Calculated properties

| Crystal | System | Theory | Remark | Result |
|---|---|---|---|---|
| In-Ga-O in the amorphous phase (In:Ga at. ratio 1:2) | Ga atom (bonded to 4 O; 3.31 Å from the defect) at an O vacancy holding one H (charge -1; as H on metal; the missing O was bonded to 1 In and 2 Ga; nearest metals Ga at 1.5 Å, In at 1.6 Å, Ga at 2.3 Å, Ga at 3.3 Å and In at 3.4 Å) | LAK on r2SCAN geometries | such values missed their lab check; a learned potential made the glass; metals trap two of the electrons, and in HSE06 such forms are almost never as stable as charge +1 | quadrupole coupling C_Q of ⁷¹Ga 14.9 MHz |
| amorphous phase of In-Ga-Zn-O with 1:3:6 cation stoichiometry | Ga atom (bonded to 4 O; 3.95 Å from the defect) at interstitial H (charge -1; as H on metal; nearest metals Zn at 1.7 Å, Ga at 1.9 Å, Zn at 2.1 Å, Ga at 2.4 Å and Zn at 2.9 Å) | LAK on r2SCAN geometries | such values missed their lab check; a learned potential made the glass; usually not the lowest form at this charge | quadrupole coupling C_Q of ⁷¹Ga 16.8 MHz |
| amorphous phase of In-Ga-Zn-O with 2:3:1 cation stoichiometry | Ga atom (bonded to 5 O; 2.39 Å from the defect) at interstitial H (charge +1; as a hydroxyl; nearest metals Ga at 2.4 Å, Ga at 2.5 Å, Ga at 2.9 Å, Ga at 2.9 Å and In at 3.4 Å) | LAK on r2SCAN geometries | such values missed their lab check; a learned potential made the glass | quadrupole coupling C_Q of ⁷¹Ga 25.0 MHz |
| In-Ga-O in the amorphous phase (In:Ga at. ratio 1:5) | Ga atom (bonded to 4 O; to 5 O without the defect; 2.05 Å from the defect) at an O vacancy (charge +2; the missing O was bonded to 3 Ga; nearest metals Ga at 1.8 Å, Ga at 2.0 Å, Ga at 2.3 Å, Ga at 2.5 Å and Ga at 3.2 Å) | LAK on r2SCAN geometries | such values missed their lab check; a learned potential made the glass; includes a lasting rearrangement of the glass; the sign means little, as η is near 1 | quadrupole coupling C_Q of ⁷¹Ga -22.2 MHz |
| Ga2O3 (amorphous) | Ga atom (bonded to 5 O; 3.13 Å from the defect) at an O vacancy (charge +2; the missing O was bonded to 3 Ga; nearest metals Ga at 1.9 Å, Ga at 1.9 Å, Ga at 2.0 Å, Ga at 3.1 Å and Ga at 3.2 Å) | DFT-r2SCAN | such values missed their lab check; a learned potential made the glass; the sign means little, as η is near 1 | quadrupole coupling C_Q of ⁷¹Ga -8.2 MHz; field-gradient asymmetry η 0.97 |
| amorphous Ga-Zn oxide (Ga:Zn = 2:1) | Ga atom (bonded to 4 O; 3.25 Å from the defect) at an O vacancy with two H 3.4 and 5.8 Å away (charge +2; as one H on metal and a hydroxyl; the missing O was bonded to 2 Ga and 1 Zn; the metals nearest to the vacant site are Ga at 1.7 Å, Ga at 2.0 Å, Zn at 2.2 Å, Ga at 3.3 Å and Zn at 3.4 Å) | LAK on r2SCAN geometries | such values missed their lab check; a learned potential made the glass; includes a lasting rearrangement of the glass | quadrupole coupling C_Q of ⁷¹Ga 4.7 MHz |
| Ga-Zn-O in the amorphous phase (Ga:Zn at. ratio 5:1) | Ga atom (bonded to 4 O at 1.80 to 1.90 Å), defect-free, quenched sample 6 | LAK on r2SCAN geometries | such values missed their lab check; a learned potential made the glass; the sign means little, as η is near 1 | quadrupole coupling C_Q of ⁷¹Ga -11.7 MHz |
| amorphous phase of In-Ga-Zn-O with 1:4:1 cation stoichiometry | Ga atom (bonded to 5 O; 3.66 Å from the defect) at interstitial H (charge +1; as a hydroxyl; nearest metals Zn at 2.4 Å, In at 2.7 Å, In at 2.8 Å, Zn at 2.9 Å and Ga at 3.2 Å) | LAK on r2SCAN geometries | such values missed their lab check; a learned potential made the glass | quadrupole coupling C_Q of ⁷¹Ga 9.5 MHz |